Within DFT (r2SCAN), platinum diffusion by exchange with a vacancy in Ni2Si (Pnma) (substitutional on the Ni site, paired with a Ni vacancy, b < a < c setting) is found to have a QB(Pt, TS) from Bader charge analysis of -1.64 e, a m_Pt at the TS of 0 Bohr magnetons, a relaxation volume at the saddle point of 5.7 Å3, a shortest Pt-Si interatomic distance at the saddle point of 2.32 angstrom and a shortest Pt-Ni interatomic distance at the saddle point of 2.62 angstrom.
Ti on Al's site next to Zn on Al's site in wurtzite AlN (P63mc) (charge -1, spin 1/2, about Cs symmetry, nucleus: Al with 4 N at 1.85 to 1.90 Å, 3.19 Å from the atom with the most spin, mean of 2 alike) was studied in r²SCAN on HSE06 geometries, where its net unpaired spin inside the atomic Voronoi polyhedron equals 0.005 electrons.
Within hybrid DFT (HSE06), H interstitial near the amorphous Y2O3/amorphous SiO2 interface (3.7 Å inside a-Y2O3 from interface 1, coordinated by 1 O (q = +1) or 3 Y (q = -1), EF = EV of a-Y2O3, H2 molecule reference) (remark: one site in one model; includes a wider rearrangement of the stack; the H stays a proton, with its electrons on the stack's own atoms; not checked against measurements) is found to have an E_f (q = 0) of 1.72 eV.
the (101) face of fluorinated anatase TiO2 (terminal F: 5.2 per nm², bridging F: 5.2 per nm²) after 3.4 O per nm² were each replaced by 2 F atoms (1.16 nm² supercell) was studied in r²SCAN+rVV10 (remark: a rebuilt layer, which a real surface needn't reach), where its vacuum level shift relative to the unmodified surface, referenced to the electrostatic potential deep in the slab equals 0.10 eV.
An O atom (bonded to 3 Al at 1.79 to 1.89 Å; 7.6 Å from the defect's centre; 2.8 Å into the amorphous Al2O3 from the interface) at interstitial H (charge -1; 2.3 Å into the amorphous HfO2 from the interface) in a stack of amorphous HfO2 on amorphous Al2O3 was studied in HSE06 ΔSCF (remark: atoms' shifts narrowly missed their lab check; one small model of the interface), where its O 1s XPS peak shift toward higher binding energy from the average position inside the amorphous Al2O3 before the defect is introduced equals -0.33 eV.
Vanadium at an interstitial site next to substitutional gold in diamond cubic Si (charge +2, spin 1, about C2v symmetry, nucleus: Si with 4 Si at 2.35 to 2.36 Å, 4.8 Å from the atom with the most spin, mean of 2 alike) was studied in hybrid DFT (HSE06), where its net unpaired spin inside the atomic Voronoi polyhedron equals -0.012 electrons, its local s-channel spin population (PAW-sphere projection) equals 0.002 electrons, its net p-electron spin within the atom's projector augmented-wave sphere equals -0.004 electrons and its atomic d spin population ρd (PAW sphere) equals -0.002 electrons.
perovskite BaTiO3 with 2 Pb for Ba in 8 formula units (one quasi-random cell, stress-free, space group Cm, pseudocubic axes a ≤ b ≤ c) was studied in DFT (PBEsol) (remark: not checked against measurements; includes local shifts around the defects), where its mean Ti polar displacement ⟨ua⟩ equals 0.066 angstrom, its average Ti polar off-centering along b equals 0.066 angstrom and its avg. Ti polar shift ∥ c equals 0.168 angstrom.
Helium hopping between interstitial positions in TaC (Fm-3m) (in a 1 bar helium atmosphere, treated as a dilute solid solution with no compound phases) was studied in r²SCAN+rVV10 + harmonic transition-state theory on rescaled r²SCAN geometries and vibrations (remark: not checked against measurements; the barrier differs much at the rougher settings that chose the path), where its log10 P (permeability in atoms/m/s, T = 100 °C) equals -74.0, its log10 P (permeability in atoms/m/s, T = 400 °C) equals -33.7 and its log10 P (permeability in atoms/m/s, T = 800 °C) equals -15.1.